a-SiO2 with CH3 bonded to surface Si at 4.1 groups/nm², N atom (in NO; bonded to O, and to C of the surface) of reacted NO (turned into CH3NO (with CH3 from the slab, on Si)), θ = 0.69 nm⁻² / r2SCAN+rVV10 (remark: one small patch, and a learned potential made the glass; other products may be lower) / d(N–O) 1.39 Å / distance from adsorbate N to the bonded surface C atom 1.44 Å / vertical distance above the highest heavy atom of the adsorbate-free surface -0.7 Å
HfO2 (Pca21), N on O's site next to Ta on Hf's site, charge +2, at a 3-fold site of O, C1 symmetry / HSE06 at r2SCAN's lattice / N–O bond length at the defect 1.507 Å